With rev-vdW-DF2, we obtain for the elementary reaction Ta(CH$_3$O)$_5$(NH)* + H* → Ta(CH$_3$O)$_4$(NH)* + CH$_3$OH* on ε-TaN(10$\bar{1}$1) with N termination (remark: a much lower path may exist; further bonds break past the saddle) a TS Ta···O distance (bond cleavage) of 2.28 Å, a forming O-H bond distance at the TS of 1.24 Å, a ν‡ (magnitude of the imaginary frequency, fixed slab) of 1056 cm⁻¹, a net Bader charge of the adsorbate at the transition state of -1.09 e and a ΔZPE‡ (forward) of -0.03 eV. With rev-vdW-DF2//r2SCAN+rVV10, we obtain for the reaction Cl* + H* → HCl(g) (recombinative desorption) at two bonded surface atoms (In-Cl and N-H) on InN (11$\bar{2}$0) surface, otherwise clean (surface cell area 1.40 nm²) (remark: r2SCAN+rVV10 missed its lab check on barriers; no saddle was found) an activation energy of 2.41 eV. Calculations on an ordered substitutional alloy with Mo occupying 1/16 of the Cu sites in Cu (Fm$\bar{3}$m) (neutral Cu$_{15}$Mo cell with Im-3m symmetry, [110] tension, lateral contraction and shears free to relax) with r²SCAN (remark: run without spin, though a magnetic state lies lower at the highest stress) yield a bond length d of the most stretched Cu–Cu pair at a tensile strain of 0% of 2.526 Å, a bond length d of the most stretched Cu–Cu pair at a tensile strain of 1% of 2.556 Å, a bond length d of the most stretched Cu–Cu pair at a tensile strain of 2.5% of 2.603 Å, a bond length d of the most stretched Cu–Cu pair at a tensile strain of 5% of 2.683 Å, a bond length d of the most stretched Cu–Cu pair at a tensile strain of 6.2% of 2.723 Å and a bond length d of the most stretched Cu–Cu pair at a tensile strain of 6.9% of 2.744 Å. With r2SCAN on r2SCAN+rVV10 geometries, we obtain for a C atom (in C4H10O2Si; bonded to 3 H and C; one of 2 alike) of the adsorbed product of the step O-H* + O-Si(OEt)3* → (O)2Si(OEt)2* + EtOH (earlier: Si(OEt)4 binds at O-H and loses OEt as EtOH) on hydroxylated α-Al$_2$O$_3$(0001) (15.3 bridging OH/nm²) (0.73 nm⁻² coverage) (remark: the product may have lower forms) a Q$_{Bader}$ of C (ground state) of -0.03 e, a Bader atomic charge q(C) in the core-hole final state, hole charge counted of -1.12 e, an increase in the adsorbate's Bader electron population with the core hole (an overestimate of the charge transfer) of 0.09 and a CLS_max − CLS_min for C 1s over like atoms (initial state) of 0.18 eV. With transition-state theory on PBEsol with r2SCAN+rVV10's prefactor, we obtain for one cobalt adatom on a 1×1 commensurate palladium overlayer two atomic layers thick on Ru(0001) (remark: not checked against measurements; the added element's arrangement is assumed) a hop frequency per pathway in the easiest direction at 25 °C of 1.2e+10 s⁻¹ and a hop frequency per pathway in the easiest direction at 100 °C of 3.2e+10 s⁻¹. Calculations on polar orthorhombic (Pca21) ZrO2 with N on 3.12% of the anion sites and compensating vacancies on 1.56% of the O sites ((111) film at 0% biaxial strain, Zr32O61N2 cell, uniform polarization reversal through the tetragonal structure) with r²SCAN (remark: the same calculation in r2SCAN+rVV10 missed its lab check; real films switch at far lower fields) yield an intrinsic coercive field from the maximum slope of the switching path, forward of 9.1 MV/cm and an E$_c$ (intrinsic, max. path slope, backward) of 6.6 MV/cm. With HSE06 on r2SCAN+rVV10 geometries, we obtain for polar orthorhombic (Pca21) Hf$_{0.5}$Zr$_{0.5}$O$_2$ with Ba on 3.12% of the cation sites and Ta on 6.25% of the cation sites (stress-free, single Zr$_{15}$Hf$_{14}$Ta$_2$BaO$_{64}$ special quasirandom structure, collective polarization reversal through the nonpolar tetragonal intermediate) (remark: not checked against measurements) a ferroelectric switching barrier of 48.5 meV per formula unit. Calculations on gaseous GeCl2(OH2) (name: aquadichlorogermanium) with G0W0@ωB97X-D3(BJ)//ωB97X-D3(BJ) (remark: not checked against measurements) yield a BE of occupied level 10 (levels counted from the highest, degeneracies grouped) of 20.4 eV, a BE of occupied level 11 (levels counted from the highest, degeneracies grouped) of 24.1 eV, a BE of occupied level 12 (levels counted from the highest, degeneracies grouped) of 24.9 eV and a BE of occupied level 13 (levels counted from the highest, degeneracies grouped) of 34.1 eV. With HSE06 (relaxed in HSE06), we obtain for F on O's site in amorphous In-Ga-Zn oxide (In:Ga:Zn = 2:1:2) (at an O site originally bonded to Ga at 1.82 Å, In at 2.17 Å, In at 2.27 Å, In at 2.31 Å) (remark: a learned potential made the glass; not checked against measurements; one site in one model) a Fermi level, counted upwards from the conduction band minimum, at which the ion takes two electrons and parts into a neutral O vacancy and a distant ion (charge +1) of 0.86 eV. Calculations on a C atom (bonded to 3 H and N; one of 4 alike) of intact adsorbed SiH2(NMe2)2 on amorphous HfO$_2$ with 6.7 OH groups/nm² (0.84 nm⁻² coverage) with PBEsol ΔSCF on r2SCAN+rVV10 geometries (remark: not checked against measurements; one small patch, and a learned potential made the glass) yield a core-level C 1s binding-energy shift (relative to C bonded to 3 H and N in gaseous SiH2(NMe2)2) of -1.20 eV. With RPBE on r2SCAN geometries, we obtain for one impact of a neutral 25 eV He atom on pristine W(100) (normal incidence, impact line 1.45 Å from one top W atom and 1.70 Å from another top W atom, slab at 0 K, at peak force on the projectile) (remark: not checked against measurements; one trajectory, not a mean) a P.E. w.r.t. the resting slab and a non-interacting projectile of 19.81 eV. Calculations on an O atom (bonded to 4 In; 2.92 Å from the defect) at an O vacancy with one H 4.2 Å away (charge -1; as H on metal; the missing O was bonded to 1 In and 2 Ga; the metals nearest to the vacant site are Zn at 1.7 Å, In at 1.8 Å, In at 2.3 Å, In at 2.4 Å and Ga at 3.5 Å) in amorphous In-Ga-Zn-O (In:Ga:Zn = 4:1:1) with HSE06 on r2SCAN geometries (remark: such values missed their lab check; a learned potential made the glass; metals trap two of the electrons, and in HSE06 such forms are almost never as stable as charge +1) yield a ¹⁷O quadrupolar coupling constant C_Q of 2.32 MHz. Calculations on gaseous WF6(thf) (name: hexafluoro(tetrahydrofuran)tungsten) with binary-encounter-Bethe (BEB) theory on Hartree-Fock orbitals with an ωB97M-V threshold (remark: not checked against measurements) yield a total ionization cross section at an incident electron energy of 12 eV of 0.0753 Å², a total ionization cross section at an incident electron energy of 15 eV of 0.441 Å², a total ionization cross section at an incident electron energy of 20 eV of 2.56 Å², a total ionization cross section at an incident electron energy of 30 eV of 8.51 Å², a total ionization cross section at an incident electron energy of 50 eV of 15.1 Å² and a total ionization cross section at an incident electron energy of 70 eV of 17.7 Å². Calculations on gaseous Mg(OH)(dmap) (name: (1-dimethylamino-2-propoxo)(hydroxo)magnesium) with r2SCAN-D4//ωB97X-D3(BJ) (remark: not checked against measurements; the ion is at best metastable) yield a vertical detachment energy of the anion of 0.66 eV. Calculations on a defect pair of a phosphorus substitutional on carbon and a silicon-on-carbon antisite defect in 4H-SiC (P6$_3$mc) (4H polytype, charge +1, Cs symmetry, local vibrational mode: the highest of 3, in a phonon gap) with RPBE at r2SCAN's lattice (remark: its lab check passed, but had no case like this) yield a harmonic frequency of 676 cm⁻¹. Calculations on a gain peak (mostly the wag of BH2 bonded to B and N) in the infrared difference spectrum (after less before, reacting groups only, field normal to the surface, 20 cm-1 line width) of the step N-H* + B2H6 → N-B2H5* + H2 on β-Si3N4(0001) with 6.0 NH2 and 6.0 NH per nm² (1.5 nm² cell) with r2SCAN+rVV10 (remark: not checked against measurements; the product may have lower forms) yield an IR intensity gain per cell, expressed as a single line of equal peak height of 31 km/mol. With ωB97M-V//ωB97X-D3(BJ), we obtain for the gas-phase abstraction Cu(P(CH3)3)(acac) + H → Cu(P(CH2)(CH3)2)(acac) + H2 (acac: acetylacetonate) a κ$_{Eckart}$ (highest TS, 100 °C) of 5, a κ$_{Eckart}$ (highest TS, 200 °C) of 2.6, a κ$_{Eckart}$ (highest TS, 300 °C) of 1.9 and a κ$_{Eckart}$ (highest TS, 400 °C) of 1.6. Calculations on Bi migration by the vacancy mechanism in NbAl3 (I4/mmm) (on Al's site, paired with a vacancy of Al) with PBEsol on r2SCAN geometries (remark: not checked against measurements; activation energies built on it missed their lab check) yield an in-plane migration barrier, (001) plane of 1.04 eV, an upper-bound activation energy for migration in three dimensions of 1.98 eV and a peak energy of the highest impurity–vacancy exchange step, measured from the most strongly bound impurity–vacancy pair of 0.67 eV. Calculations on the reaction NiCp(NO)(g) + 2 AlI3(g) + 4 H2(g) → NiAl(s) + AlCp(g) + 1/2 N2(g) + H2O(g) + 6 HI(g) with r2SCAN+rVV10//rev-vdW-DF2 (remark: this method missed its lab check, putting depositions too far uphill) yield an electronic contribution to the reaction energy of 2.69 eV, a ΔG at 200 °C with each gas at 1 bar of 1.53 eV, a ΔG at 300 °C with each gas at 1 bar of 1.29 eV and a ΔG at 400 °C with each gas at 1 bar of 1.05 eV. Calculations on a C atom (in C2H6GaO; bonded to 3 H and C) of the adsorbed product of the step O-GaEt2* + H2O → O-GaEt(OH)* + C2H6 (earlier: GaEt3 binds at O-H and loses Et as C2H6) on amorphous InGaZnO$_4$ with 6.9 OH groups/nm² (0.86 nm⁻² coverage) with r2SCAN on r2SCAN+rVV10 geometries (remark: one small patch, and a learned potential made the glass; the surface is metastable, as it has a lower form; the product may have lower forms) yield a Q$_{Bader}$ of C (ground state) of 0.03 e. With r²SCAN, we obtain for interstitial N next to a vacancy of Sc in Al2Sc (Fd-3m) (in a hole beside the vacant site) a relaxation volume V$_{rel}$ calculated with a supercell of 192 lattice sites of 9.1 Å³, a shortest defect–Al distance of 1.87 Å and an offset of the N atom from the centre of the vacant lattice site of 3.19 Å. With RPBE on rescaled r2SCAN geometries, we obtain for a suspended (100)-oriented film, 1.1 nm in thickness, of Al$_2$Cu (I4/mcm) (11-layer slab, Al-terminated on both sides, outermost Al–Al interlayer spacing 1.09 Å before relaxation, ordered F adlayer on the top surface at 3.5 atoms/nm²) (remark: not checked against measurements; partly reconstructed from the ideal cut) an adsorption energy per F atom relative to ½ F$_2$ (negative = bound, no ZPE) of -4.41 eV. With HSE, we obtain for a V_O–H complex near the Si(001)/HfO$_2$ interface (a-HfO$_2$, 2.7 Å from interface 1 = upper Si(001) surface in contact with HfO$_2$) (remark: one site in one model; a nearby site is lower; a lower state of another sort isn't counted; a lower structure may be missing; not checked against measurements) an energy change on passivation, with atoms exchanged with H$_2$ molecules and the Fermi level at the centre of the silicon band gap (negative if energy is released) of -0.27 eV. Calculations on the sublimation 1/2 Al2(NMe2)4(Me)2(s) → AlC5H15N2(g) (molecular crystal, P21/c, Z = 4 per primitive cell, hypothetical packing taken from the Ga analogue, ordered model of a disordered structure) with r2SCAN-D4//rev-vdW-DF2 (remark: the same calculation in rev-vdW-DF2 missed its lab check on differences between like compounds) yield a heat of sublimation at 298 K of 154.4 kJ/mol.